Simulation summary

Task: estimate the r2SCAN result for LiSbSe2 [I4_1/amd, No. 141] (remark: doubtful: it includes the strain energy of another functional's geometry).
Answer: formation energy -0.71 eV per atom

Q: What does r2SCAN+SOC give for V3Au2 [I4/mmm]?
A: The formation energy is -0.12 eV per atom.

Task: estimate the r2SCAN result for Cu8Ni4InSn3 intermetallic [I4mm, No. 107].
Answer: formation energy -0.01 eV per atom

Q: What does r2SCAN give for the zirconium ruthenium palladium silicide Zr2Ru3PdSi3 [Amm2, No. 38]?
A: The formation energy is -0.80 eV per atom.

Q: What does rVV10 give for HgTeCl [P-1, No. 2]?
A: The formation energy is -0.42 eV per atom.

Q: What does vdW-DF2 give for CoNiZn2 intermetallic [Fm-3m, No. 225] (remark: doubtful: it includes the strain energy of another functional's geometry)?
A: The formation energy is -0.07 eV per atom.

Q: What does PET-OMat-S+D3(BJ) (machine-learned potential) give for an atomically thin sheet of copper tin chloride Cu2SnCl6 [R-3, No. 148] (1 layer)?
A: The formation energy is -0.88 eV per atom.

Task: estimate the r2SCAN result for Rh3Co4 [R3m] (remark: doubtful).
Answer: formation energy 0.04 eV per atom

Q: What does r2SCAN+SOC give for Hf4CN3 [P-3m1, No. 164] (remark: doubtful: it includes the strain energy of another functional's geometry)?
A: The formation energy is -1.63 eV per atom.

Task: estimate the PET-OMat-S (machine-learned potential) result for Pt3NiAl5 intermetallic [P3m1, No. 156].
Answer: formation energy -0.74 eV per atom

Task: estimate the PBEsol result for HfCo2Ga intermetallic [P6_3/mmc, No. 194].
Answer: formation energy -0.41 eV per atom

Task: estimate the PBEsol result for the cobalt rhodium zinc boride Co7RhZn4B4 [P1, No. 1].
Answer: formation energy -0.22 eV per atom

Task: estimate the PET-OMAD-S (machine-learned potential) result for the hafnium tantalum carbide HfTa2C2 [Immm, No. 71].
Answer: formation energy -0.77 eV per atom

Q: What does HSE06 give for red lead [P4_2/mbc, No. 135] (remark: doubtful: it includes the strain energy of another functional's geometry)?
A: The formation energy is -1.02 eV per atom.
As measured, it has a formation enthalpy of -718 kJ/mol (298 K).

Q: What does r2SCAN+rVV10+SOC give for Zr3RuRh2 intermetallic [P-3m1, No. 164] (remark: doubtful: it includes the strain energy of another functional's geometry)?
A: The formation energy is -0.76 eV per atom.

Task: estimate the PET-OMAD-S (machine-learned potential) result for Ga7Al3 [C2/m] (remark: doubtful: it relaxed to a cell whose proportions differ from the given one's by over 8%).
Answer: formation energy 0.03 eV per atom

Q: What does r2SCAN give for ordered BaS0.25Se0.75 [Pmmm, No. 47]?
A: The formation energy is -2.40 eV per atom.

Q: What does revTPSS give for Ga3PAsSb [Cm] (remark: doubtful: it includes the strain energy of another functional's geometry)?
A: The formation energy is -0.20 eV per atom.

Task: estimate the PET-MAD-S 1.6 (machine-learned potential) result for rock-salt AgF [Fm-3m].
Answer: formation energy -1.16 eV per atom
When it is measured, the formation enthalpy is -204.6 kJ/mol, or -1.06 eV/atom (298 K).

Task: estimate the MACE-MPA-0 (machine-learned potential) result for MnFe3Pt4Ni8 intermetallic [Pmm2, No. 25].
Answer: formation energy -0.17 eV per atom

Q: What does vdW-DF-cx give for ordered PbSe0.5Te0.5 [P4/nmm, No. 129]?
A: The formation energy is -0.45 eV per atom.

Task: estimate the MACE-MPA-0 (machine-learned potential) result for IrRhCo2Al4 intermetallic [P4/mmm, No. 123].
Answer: formation energy -0.80 eV per atom

Q: What does LDA give for Cu2HfSe3 [P21/m] (remark: doubtful: it includes the strain energy of another functional's geometry)?
A: The formation energy is -0.69 eV per atom.

Task: estimate the r2SCAN result for CaLa2O2 [I4/mmm].
Answer: formation energy -2.42 eV per atom